We ran GGA-PBEsol on FHOZn in Pnma, No. 62 and found that its calculated widest gap near the Fermi level is 2.608 eV and its calculated gap between filled and empty levels is 2.608 eV. Experiment gives FHOZn (Pna21) an optical gap of 3.6 eV (298 K, direct transition assumed in Tauc analysis, UV-Vis Tauc plot).
We ran rMS-RPBEl on the B11 AgTi (101) surface in P4/nmm, No. 129 (film thickness 8.1 Å) (remark: doubtful) and found that its density of states within about 0.2 eV of the Fermi level is 0.840 states/eV per atom.
When a (001)-oriented surface of Cu4ZrS4 (copper zirconium sulfide) in I-42m, No. 121 (film thickness 16.0 Å) is calculated with HSE, the ionization potential is 6.64 eV.
We ran GGA-PBEsol on intermetallic Ti4Nb4Mo7Pb in Immm, No. 71 (short dopant–dopant distance) (remark: doubtful) and found that its interaction energy of the pair (negative for attraction) is -0.064 eV.
We ran OFR2 on In_Mg in intermetallic Mg2Pd8Zn in Cmmm, No. 65 (1 out of 6) (remark: doubtful: it includes the strain energy of another functional's geometry) and found that its substitution energy is 0.00 eV.
We ran r²SCAN on HfNbSn2S8 (hafnium niobium tin sulfide) in P3m1, No. 156 and found that its density of states within about 0.4 eV of the Fermi level is 0.189 states/eV per atom.
We ran HSE on Mn2VPO7 in Cm and found that its calculated widest gap near the Fermi level is 2.997 eV, its calculated gap between filled and empty levels is 2.997 eV and its largest spin moment on one atom is 4.383 μB.
We ran GGA-PBEsol on a slab model of the (100) surface of intermetallic CaY2Zn2 (~12 Å thick, indexed on the ordered crystal's axes) and found that its lattice constant a is 3.715 Å, its lattice constant b is 8.196 Å, its mean distance to the nearest neighbour is 2.902 Å and its height between the outermost atoms is 10.03 Å.
We ran GGA-PBEsol on C_B in As5BGa2In2 in I-4m2, No. 119 (1 out of 5) (remark: doubtful) and found that its substitution energy is 2.59 eV.
We ran r²SCAN on the (100) surface of NbFe4B2 in Cmmm (8.4 Å film) (remark: doubtful) and found that its work function is 4.48 eV.
When a neutral V vacancy in Zr2V3W in R-3m (24-atom cell, from the pure elements) is calculated with GGA-PBEsol, the formation energy is 2.68 eV.
When a (010)-oriented surface of KTl2Br3 (potassium thallium bromide) in Immm, No. 71 (film thickness 16.4 Å) is calculated with HSE, the surface energy is 0.08 J/m2.
When Zn substituting for Ni in Rh7Ni in Fm-3m (1 in 4) is calculated with GGA-PBEsol, the substitution energy is -0.78 eV.
We ran GGA-PBEsol on the D019 Ir3W (10-11) surface (film thickness 16.1 Å) and found that its work function is 5.00 eV.
We ran r²SCAN on Sb_Ge in GeInO3 in P-31m, No. 162 (1 out of 6) (remark: doubtful: two programs disagree under PBEsol) and found that its substitution energy is 2.28 eV.
We ran MGGAC on CaHf3N4 (calcium hafnium nitride) in P63/mmc, No. 194 and found that its density of states within about 0.4 eV of the Fermi level is 0.232 states/eV per atom.